Simulation summary

compound & symmetry & case & experimental value & method & ionization potential [eV] \\
\hline
Si$_{3}$N$_{4}$ (trisilicon tetranitride) & - & (0001)-oriented slab, ~7 Å thick, outermost N replaced by P & - & DFT-LDA & 5.8 \\
(100) CaMgH$_{4}$ surface & P2$_{1}$/m, #11 & d$_{slab}$ = 17.3 Å & - & HSE06+D3(BJ) & 6.5 \\
ZnSe (zinc monoselenide) & - & (11$\bar{2}$0)-oriented slab, ~8 Å thick, outermost Se replaced by Te & - & HSE & 6.2 \\
InGaN2 & R-3m & (010) surface, 9.5 Å film & - & r²SCAN & 4.8 \\
(11$\bar{2}$0) Cd$_{2}$PI surface & R3m, #160 & d$_{slab}$ = 6.5 Å & - & GGA-PBEsol & 5.4 \\
(10$\bar{1}$0) wurtzite aluminum monophosphide surface & P6$_{3}$mc, #186 & d$_{slab}$ = 13.4 Å & - & r²SCAN & 5.9 \\
(100) theta-aluminum(III) oxide surface & - & d$_{slab}$ = 11.6 Å & - & DFT-LDA & 7.2 \\
(11$\bar{2}$0) Hg$_{2}$STe surface & P3m1, #156 & d$_{slab}$ = 8.8 Å & - & DFT-LDA & 5.5 \\
(11$\bar{2}$0) K$_{4}$BePAs surface & R3m, #160 & d$_{slab}$ = 14.2 Å & - & RPBE+D3 & 2.6 \\
(0001) alpha-quartz silicon(IV) oxide surface & P3$_{2}$21, #154 & d$_{slab}$ = 5.5 Å & SiO2 (amorphous): ionisation energy 9.4 eV & RPBE & 8.1 \\
(010) GaAlN$_{2}$ surface & Cm, #8 & d$_{slab}$ = 7.9 Å & - & GGA-PBE & 5.8 \\
HfZrSnS$_{6}$ & - & freestanding sheet & - & GGA-PBE & 6.6 \\